Simulation summary

[HSE06 with spin-orbit coupling] SrBi2Se4 in R-3m: HSE06 band gap including spin–orbit coupling = 0.52 eV, E_inv (HSE06, negative for inverted bands) = 0.52 eV